Calculated properties

Crystal & Symmetry & Method & Result \\
\hline
barium cobalt silver phosphide BaCoAgP & P4/nmm & r²SCAN & elastic shear modulus 24.6 GPa; Young's modulus of elasticity 64.5 GPa; Poisson's ratio (μ) 0.31; density 6.37 g/cm^3; incompressibility K 56.3 GPa; universal anisotropic index 3.0 \\
TiMn2Rh3 & P4/mmm & r²SCAN & enthalpy of formation -0.65 eV atom⁻¹ \\
Li4MgPt2In intermetallic & P-4m2 & r²SCAN & unscreened free-carrier plasma energy ħω_p 5.61 eV; lowest principal unscreened plasma frequency 4.96 eV; position of the lowest plasmon resonance 7.12 eV; −ε_1/ε_2 at 633 nm 1.6; solar absorptance α_s (opaque) 25 %; T_vis of a 10 nm film 43 % \\
bismuth protactinium sulfide BiPaS3 & P21/m & r2SCAN+rVV10 & Bi–S nearest-neighbor distance 2.64 angstrom; Pa–S nearest-neighbor distance 2.75 angstrom \\